Simulation summary

With DFT-PBEsol, we obtain for the Fe-Pd-In compound FePd4In5 (P4/mmm, #123) a net moment of 0.18 μB per atom. With BLYP, we obtain for the Pt-Ni compound PtNi4 (I4/m, #87) (+1.6% biaxial strain in the (001) plane) a net moment of 0.56 μB per atom. Calculations on the Fe-Mn-Co-Pd compound FeMnCo2Pd8 (P-31m, #162) with DFT-r2SCAN yield a net moment of 1.15 μB per atom. With DFT-PBEsol, we obtain for the Co-Pd-Mn compound Co4PdMn (Cm, #8) (remark: doubtful) a net moment of 0.61 μB per atom. Calculations on hafnium cobalt zinc germanide (HfCo4Zn2Ge) (P4/mmm, #123) (on the lattice of HfRu4Zn2Ge) with PBEsol+SOC yield a net moment of 0.04 μB per atom. Calculations on β-ZnCePO with DFT-r2SCAN yield a net moment of 0.25 μB per atom. With OFR2, we obtain for the Ni-Au compound Ni3Au4 (I4/mmm, #139) a net moment of 0.16 μB per atom. Calculations on lead manganese fluoride (PbMn2F6) (P-31m, #162) with PBEsol+SOC yield a net moment of 1.11 μB per atom. With AM05, we obtain for Fe8Co4GaGe3 (P-43m) a net moment of 1.24 μB per atom. Calculations on potassium lithium molybdenum oxide (K2Li2MoO4) (C2/m, #12) with DFT-HSE06 yield a net moment of 0.22 μB per atom. Calculations on RuTiSrBaO6 (F-43m, #216) with DFT-r2SCAN yield a net moment of 0.20 μB per atom. With TM, we obtain for strontium copper manganese germanide (SrCuMnGe2) (I-4m2, #119) (+3% uniaxial strain along [001]) (remark: doubtful: the cell isn't fully relaxed) a net moment of 0.73 μB per atom. Experimentally, GdCuSi (AlB2 type, P6/mmm) has a saturation moment per atom of 2.3 μB. With DFT-r2SCAN, we obtain for gadolinium copper silicide (GdCuSi) (P63/mmc, #194) a net moment of 2.37 μB per atom. With DFT (LDA), we obtain for CuCr4AlSe8 (F-43m) (-1% uniaxial strain along [110]) a net moment of 0.85 μB per atom. With DFT-PBEsol, we obtain for the V-Au compound VAu3 (P63/mmc, #194) (remark: not the ground state) a net moment of 0.63 μB per atom. With DFT-r2SCAN, we obtain for the Co-Cu-Al-In compound Co6Cu3AlIn2 (C2/m, #12) a net moment of 0.80 μB per atom.